{"compound": "Ba2Bi2OSe4", "space_group": "Pnma", "method": "r²SCAN", "formation energy [eV/atom]": -1.44}